First-principles data

At the r2SCAN+rVV10 with HSE06 band edges level, a SnSe/PtSSe van der Waals heterostructure (remark: this method failed a lab check: barrier for holes) shows a valence band offset (PtSSe relative to SnSe) of -1.11 eV.

At the r2SCAN+rVV10 with HSE06 band edges level, CH on PbFI (remark: this method failed a lab check: barrier for holes) shows a valence band offset (PbFI relative to CH) of -1.62 eV.

At the r2SCAN+rVV10 with HSE06 band edges level, a Sb2Te3/MoTeS van der Waals heterostructure (remark: this method failed a lab check: barrier for holes) shows a valence band offset (MoTeS relative to Sb2Te3) of -0.967 eV.

At the r2SCAN+rVV10 with HSE06 band edges level, a PtSeS/In2Se3-tet van der Waals heterostructure (remark: this method failed a lab check: barrier for holes) shows a valence band offset (In2Se3-tet relative to PtSeS) of 1.17 eV.